Calculated properties

formula, system, method, remark, "energy of reaction, separated reactants to product [eV]"
"Ge(111), with one H on each top Ge atom", "etch step I(g) → I (on its neighbour Ge), with the surface's Ge-Ge parted (the first reaction of I• near the Ge-Ge back bond of (*Ge)GeI3; once the site has reacted with 2 HI), 1.25 nm² cell", RPBE//r2SCAN+rVV10, not checked against measurements; its electronic state is in doubt; without the halogen atom's spin-orbit coupling, -1.37